Calculations on rocksalt-structured ZnO with substitutional Sr at a cation fraction of 16.7% (fully relaxed Zn40Sr8O48 supercell, one special quasi-random structure) with r2SCAN+rVV10 yield an effective coordination number of zinc of 4.8, a mean bond distance of Zn to its bonded neighbours of 2.077 Å, an effective coordination number of strontium of 6.1, a mean bond distance of Sr to its bonded neighbours of 2.469 Å, an effective coordination number of oxygen of 4.4 and a mean bond distance of O to its bonded neighbours of 2.094 Å.